{"formula": "S in fcc Cu (at the Σ3 (112)[1-10] STGB)", "case": "substitutional at Cu site, 3.19 solute atoms/nm²", "xc": "r2SCAN + Landauer transport", "remark": "this method missed its lab check on pure metals' clean boundaries; the solute changed the boundary's structure; may not be converged", "RA_doped − RA_clean [fΩ m²]": 0.427, "resistance–area product (RA) [fΩ m²]": 0.532, "mean electron reflection probability [%]": 37.5, "ballistic Landauer conductance per unit area [×10¹⁵ S/m²]": 0.7048}
{"formula": "V_O complex with 2 N replacing 2 neighboring O, near the a-Al2O3/a-InGaZnO4 interface", "case": "0.4 Å from interface 2 on the amorphous Al2O3 side", "xc": "TASK", "remark": "one site in one model; a nearby site is lower; a lower state of another sort isn't counted; includes a wider rearrangement of the stack; an unsure charge correction; the same calculation in HSE06 missed its lab check", "Fermi level above the amorphous InGaZnO4 VBM at which charge states +4 and +3 have equal formation energy [eV]": 1.01}
{"formula": "bare Ru(0001) vs. a-SiO2 (4.1 OH/nm²)", "case": "initial uptake of (2,4-dimethylpentadienyl)(ethylcyclopentadienyl)ruthenium after the inhibitor trimethoxy(propyl)silane (100 Pa; a full layer wherever it stays), precursor partial pressure 10 Pa", "xc": "transition-state theory on r2SCAN+rVV10 (no better than guessing on published processes)", "remark": "this method missed its lab check on sticking probabilities; first steps on ideal surfaces, not a film's selectivity; one patch of a glass that a learned potential made; the slab has a lower form; this approach missed its lab check on selectivity; uptake on Ru(0001) may be too high; uptake on SiO2 is rough", "log10 of the relative uptake rate on Ru(0001) versus SiO2 at 250 °C": -7.7, "log10 of the relative uptake rate on Ru(0001) versus SiO2 at 350 °C": -7.4}
{"formula": "Cu2 cluster on freestanding monolayer MoS2 with one in 16 top S atoms missing", "case": "lowest-lying isomer found, unreacted with the support", "xc": "r2SCAN+rVV10", "remark": "this method missed its lab check; each separated part has a vacancy of its own; a much lower form may have been missed", "binding energy per atom relative to isolated adatoms (positive = bound) [eV]": -0.38, "single-atom removal energy, referenced to an isolated adatom on the surface [eV]": -0.76}
{"formula": "TiI4 adsorbed on Si-terminated C54-TiSi2(111) precovered with 17.6 Ti per nm²", "case": "1.36 nm² cell", "xc": "RPBE//rev-vdW-DF2", "remark": "the same calculation in rev-vdW-DF2 missed its lab check on clean surfaces; an adsorbed state may be short-lived; it may split as it lands", "E_ad (negative = bound) [eV]": -4.48}
{"formula": "benzotriazole adsorbed on bare W(110)", "case": "molecular adsorption, coverage 0.88 nm⁻²", "xc": "rev-vdW-DF2", "shortest C_ads–W_surf bond distance [Å]": 2.21}
{"formula": "aqueous-phase reaction of HF, aided by H3O⁺, with the silicon nitride model compound Si(NH2)F2-N(SiH3)2 to break the Si–N bond", "case": "3 additional explicit water molecules, 1 M preassociated etchant, associative pathway", "xc": "PBE0-D3(BJ)/SMD//B3LYP-D4", "remark": "this method missed its lab check", "relative Gibbs energy of intermediate 3 (adduct, 25 °C, separated reactants = 0) [kJ/mol]": -71.2, "ΔG(TS4) vs. separated reactants (H transfer, 25 °C) [kJ/mol]": -56.7, "ΔG(INT4) vs. separated reactants (adduct, 25 °C) [kJ/mol]": -65.3, "ΔG of TS5 (Si–N cleavage) vs. separated reactants at 25 °C [kJ/mol]": -40.3, "G(product complex) − G(separated reactants) at 25 °C [kJ/mol]": -72.9}
{"formula": "Mo", "sg": "#229", "case": "interstitial N atom (N_i), most favorable site, N 6-fold coordinated to Mo, μ_N referenced to NH3 consumed and H2 formed", "xc": "RPBE on rescaled r2SCAN geometries", "remark": "the same calculation in r2SCAN missed its lab check on heats of solution", "solution energy without ZPE correction [eV]": 1.77, "E_sol incl. r2SCAN ZPE [eV]": 1.36}
{"formula": "gaseous V(O)H", "case": "name: hydridooxovanadium", "xc": "ωB97M-V//ωB97X-D3(BJ)", "remark": "the singlet is spin-contaminated, so the true gap is probably about twice this", "S–T gap E_singlet − E_triplet (without ZPVE) [eV]": 0.40}
{"formula": "amorphous In-Ga-Zn-O (In:Ga:Zn = 2:1:2)", "case": "O atom (bonded to 2 In and 1 Ga; 3.39 Å from the defect) at an O vacancy holding one H (charge -1; as H on metal; the missing O was bonded to 1 In, 1 Ga and 1 Zn; nearest metals Ga at 1.9 Å, Zn at 1.9 Å, In at 2.2 Å, In at 3.5 Å and Ga at 3.5 Å)", "xc": "LAK on r2SCAN geometries", "remark": "such values missed their lab check; a learned potential made the glass; it may ionize in a larger cell; metals trap two of the electrons, and in HSE06 such forms are almost never as stable as charge +1", "¹⁷O quadrupolar coupling constant C_Q [MHz]": 5.13}
{"formula": "the reaction 2 NiCp2(g) + 3 SiH2Cl2(g) → Ni2Si(s) + 4 CpH(g) + 2 SiCl2(g) + 2 HCl(g)", "xc": "optB88-vdW//rev-vdW-DF2", "remark": "this method missed its lab check, putting depositions too far uphill", "reaction energy without zero-point or thermal corrections [eV]": 1.00, "reaction free energy ΔG(T = 200 °C, p_i = 1 bar for each gas) [eV]": -1.04, "reaction free energy ΔG(T = 300 °C, p_i = 1 bar for each gas) [eV]": -1.48, "reaction free energy ΔG(T = 400 °C, p_i = 1 bar for each gas) [eV]": -1.91}
{"formula": "GeO2 in the amorphous state", "case": "reaction Ge-O + H2O → Ge-OH + H-O of one molecule with one Ge-O bond, at one typical 1.76 Å bond of the attacked GeO4 unit, leaving O shared by 2 Ge with a bond angle of 126°, molecule adjacent prior to reaction", "xc": "r2SCAN+rVV10", "remark": "a learned potential made the glass; other bonds change too", "Bader charge on Ge at the site of attack [e]": 2.48, "q_Bader(leaving O) [e]": -1.26, "Bader charge on the O atom of the molecule [e]": -1.32, "Bader charge of the transferred hydrogen [e]": 0.68}